DFT results

According to transition-state theory on ωB97M-V//r²SCAN+rVV10, ethanol adsorbed on OH-terminated amorphous HfO₂ (6.7 OH nm⁻²) (surface cell area 1.19 nm², p = 10 Pa) (remark: not checked against measurements; one patch of a glass that a learned potential made) has a log10 of the equilibrium fractional coverage by the intact molecule, ignoring reactions (250 °C) of -2.4.